BaCoNiAs2 in I-4m2, no. 119, cell parameters taken from BaCoNiP2 by HSE06 → lowest optical phonon frequency at Γ (imaginary shown as negative) 76.63 cm⁻¹
Ag4Zn2InGa in Cmmm, no. 65 by r²SCAN+SOC → volume 17.0 Å3/atom
Ba3Be3AsP2H3 in R3 by r2SCAN → volume 17.8 Å3/atom
LiAg3 in Pm-3m, no. 221 by OFR2 → volume 16.0 Å3/atom
LaNi2Ga in R-3m, no. 166 by r2SCAN → basal-plane ρλ 9.501 10⁻¹⁶ Ω m², (ρλ)_c 15.52 10⁻¹⁶ Ω m²
YLu3S8 in P1, no. 1, cell parameters taken from YSc3S8 by PBEsol (remark: without LO-TO splitting) → highest optical phonon frequency at Γ 540 cm⁻¹
CrNiP in P-62m by PBEsol (remark: without LO-TO splitting) → highest optical phonon frequency at Γ 437 cm⁻¹
BaLaTe2 in R-3m, no. 166 by HSEsol+SOC → computed bandgap 0.00 eV
Ti6N in Cmmm, no. 65 by HSE12 (remark: without LO-TO splitting) → highest optical phonon frequency at Γ 712 cm⁻¹
CoNiB2 in Amm2 by r2SCAN → density of states N(E) averaged over approximately E_F ± 0.2 eV 0.485 states/eV per atom, mean Fermi velocity ⟨v_F⟩ 3.503 10⁵ m/s
β-elemental tin in I4_1/amd, no. 141, uniaxial [001] strain of -1% by LDA+SOC (remark: without LO-TO splitting) → highest optical phonon frequency at Γ 134 cm⁻¹; vs observed: unstrained Sn (β-Sn, I41/amd): highest zone-centre phonon = 132.5 cm⁻¹ (Γ5 mode, neutron scattering)
MgZr4InC2 in P-6m2, no. 187 by r²SCAN+rVV10 → formation enthalpy -0.72 eV atom⁻¹